First-principles data

[DFT (PBEsol)] BaSrSi4 [P2/m]: shortest distance from Ba to its first shell of neighbours = 3.193 Å, longest distance from Ba to its first shell of neighbours = 3.255 Å
[DFT (r2SCAN)] palmierite-type Ba3Nb2O8, uniaxially strained by +4.5% along [1-100] (remark: doubtful): shortest distance from Ba to its first shell of neighbours = 2.555 Å